We ran HSE06 on a neutral O vacancy (3-fold site) in BaFeS2O8 in P-3 (36-atom cell) (remark: doubtful) and found that its calculated widest gap near the Fermi level is 3.883 eV.